First-principles data

1. amorphous As2Se3, reaction As-As + HF → As-F + H-As of one molecule with one As-As bond, at one 2.46 Å bond picked as typical, with the attacked As bonded to 2 Se and 1 As, and the leaving As to 2 Se and 1 As at angles of 88° and 105° to the bond: r2SCAN+rVV10 (remark: a learned potential made the glass) zero-point shift in the energy of the molecular precursor state at the bond (free gas and empty glass as reference) 0.04 eV, ΔE_ZPE for the reaction (starting from the free gas and the empty glass) 0.00 eV
2. GeSe with an amorphous structure, reaction Ge-Ge + CH3OH → Ge-OCH3 + H-Ge of one molecule with one Ge-Ge bond, 2.52 Å bond (chosen for low TS and low product), Ge attacked with 3 Se and 1 Ge neighbours, leaving Ge with 2 Se and 2 Ge neighbours at 96°, 102° and 140° to the bond: r2SCAN+rVV10 (remark: a learned potential made the glass) zero-point shift in the energy of the molecular precursor state at the bond (free gas and empty glass as reference) 0.05 eV, ΔE_ZPE for the reaction (starting from the free gas and the empty glass) -0.04 eV